A15 Nb3Sn (space group Pm-3n), +1.6% uniaxial strain along [001] by r2SCAN -> density of states within about 0.2 eV of the Fermi level 1.208 states/eV per atom, energy relative to the unstrained cell -0.694 meV/atom, uniaxial stress, positive in tension 1.359 GPa
CuNi2Zr2 (space group C2/c) by SOGGA11 -> density of states within about 0.2 eV of the Fermi level 0.878 states/eV per atom
Cu3Mo (space group Pmmn), lattice fixed to that of MoNi3 by PBEsol -> density of states within about 0.2 eV of the Fermi level 0.839 states/eV per atom
CuGaSr (space group P6_3/mmc) by r2SCAN -> density of states within about 0.2 eV of the Fermi level 0.789 states/eV per atom
AgCu (space group P4/mmm), -2.25% strain along [110], no Poisson relaxation by PBEsol -> density of states within about 0.2 eV of the Fermi level 0.276 states/eV per atom, mean Fermi velocity 10.19 10⁵ m/s, energy relative to the unstrained cell 4.196 meV/atom, uniaxial stress, positive in tension -4.136 GPa
AuPd4Y (space group F-43m) by r2SCAN (remark: doubtful) -> density of states within about 0.2 eV of the Fermi level 0.565 states/eV per atom
GeNi2Si (space group Fm-3m), pressure: 4 GPa by r2SCAN -> density of states within about 0.2 eV of the Fermi level 0.345 states/eV per atom, mean Fermi velocity 6.720 10⁵ m/s
TaZn7 (space group Fm-3m), +1.5% [111] uniaxial strain by OFR2 -> density of states within about 0.2 eV of the Fermi level 0.277 states/eV per atom, uniaxial stress, positive in tension 2.167 GPa
CuSr (space group R-3m) by SCAN -> density of states within about 0.2 eV of the Fermi level 0.543 states/eV per atom, mean Fermi velocity 5.322 10⁵ m/s
dichromium boride (Cr2B) (space group I4/mcm), +2% equibiaxial strain in (001) by N12-SX -> density of states within about 0.2 eV of the Fermi level 0.365 states/eV per atom
Ga5InPd4 (space group Cm), shear strain of +4.5% between the [010] and [100] directions by AM05 -> density of states within about 0.2 eV of the Fermi level 0.293 states/eV per atom
Cu4MnS5 (space group I-4) by PBEsol -> density of states within about 0.2 eV of the Fermi level 0.434 states/eV per atom, spin polarisation near the Fermi level 41.74 %, largest spin moment on one atom 1.561 μB
La2W (space group I4/mmm) by HSE06 -> density of states within about 0.2 eV of the Fermi level 1.022 states/eV per atom, mean Fermi velocity 3.824 10⁵ m/s
AlPd2Pt2 (space group I4/mmm), lattice fixed to that of Pd2Au2Al by r2SCAN -> density of states within about 0.2 eV of the Fermi level 1.042 states/eV per atom
Mn4N (space group Pm-3m), +3% biaxial strain in the (110) plane, other dimensions held by PBEsol (remark: doubtful: the run may have ended in a false, metastable or unconverged electronic or spin state) -> density of states within about 0.2 eV of the Fermi level 1.045 states/eV per atom, spin polarisation near the Fermi level 54.87 %, largest spin moment on one atom 3.309 μB, magnetocrystalline anisotropy (positive for an easy axis) 0.012 meV/atom, magnetocrystalline anisotropy per volume (positive for an easy axis) 0.184 MJ/m³, orbital moment of the most magnetic element 0.027 μB [expt.: Mn4N (Pm-3m): magnetic anisotropy constant 0.16 MJ/m³ (uniaxial Ku, epitaxial (100) film on MgO(001), c/a 0.99, pulsed laser deposition film); unstrained Mn4N (ε, Pm-3m): ordered moment 3.85 μB (for Mn, 77 K, corner site Mn I (0,0,0), neutron diffraction)]
Ba2VMoO6 (space group Fm-3m), at 10 GPa by OFR2 -> density of states within about 0.2 eV of the Fermi level 0.342 states/eV per atom
Ag2PtTi (space group P2_1/m), lattice fixed to that of TiPtCo2 by r2SCAN -> density of states within about 0.2 eV of the Fermi level 0.538 states/eV per atom
CrNb9 (space group P4/mmm), lattice fixed to that of TiNb9 by BEEF-vdW -> density of states within about 0.2 eV of the Fermi level 1.562 states/eV per atom
Cu3IrTa4 (space group Pmmm) by LDA -> density of states within about 0.2 eV of the Fermi level 0.751 states/eV per atom
PtSn2Te6 (space group P-3m1) by LDA -> density of states within about 0.2 eV of the Fermi level 0.429 states/eV per atom
Ir2MnSn4 (space group R-3m) by PBEsol+SOC (remark: not the ground state) -> density of states within about 0.2 eV of the Fermi level 0.680 states/eV per atom, largest spin moment on one atom 3.246 μB, largest orbital moment on one atom, in size 0.027 μB
CaGe4Mg2SrZn2 (space group C222), +2% strain along [001], no Poisson relaxation by r2SCAN (remark: doubtful) -> density of states within about 0.2 eV of the Fermi level 0.235 states/eV per atom
CuF6GaRb (space group P312) by MS-B86bl (remark: doubtful: the average over energy may be far from the value at the Fermi level itself, and can even change the other way) -> density of states within about 0.2 eV of the Fermi level 0.590 states/eV per atom
AuCo6Cu (space group P2/m) by r2SCAN -> density of states within about 0.2 eV of the Fermi level 0.752 states/eV per atom, spin polarisation near the Fermi level -67.72 %, largest spin moment on one atom 1.934 μB
PPt5Ti (space group P4/mmm) by r2SCAN -> density of states within about 0.2 eV of the Fermi level 0.570 states/eV per atom
B3N2Sb (space group Fmm2) by r2SCAN+D4 -> density of states within about 0.2 eV of the Fermi level 0.153 states/eV per atom
Cr3N2 (space group R-3c) by MS-PBEl -> density of states within about 0.2 eV of the Fermi level 0.922 states/eV per atom
Sc4Te3Ti (space group Pm-3m) by PBEsol -> density of states within about 0.2 eV of the Fermi level 1.340 states/eV per atom, spin polarisation near the Fermi level -3.31 %, elastic constant C11 131.2 GPa, elastic constant C12 30.41 GPa, elastic constant C44 -6.37 GPa
La2FeIr4Sn3 (space group P-4m2), on the lattice of La2FeIr4Ge3 by optB86b-vdW -> density of states within about 0.2 eV of the Fermi level 0.582 states/eV per atom, spin polarisation near the Fermi level -11.13 %, largest spin moment on one atom 2.328 μB
Se6TaTi2 (space group C2/m), ε_biax = -3.6% in the (001) plane, all other strains zero by optB88-vdW -> density of states within about 0.2 eV of the Fermi level 0.410 states/eV per atom
AlCu5Pt2 (space group C2/m) by PBEsol -> density of states within about 0.2 eV of the Fermi level 0.325 states/eV per atom
Al2C2CrTa3 (space group P3m1) by r2SCAN -> density of states within about 0.2 eV of the Fermi level 0.365 states/eV per atom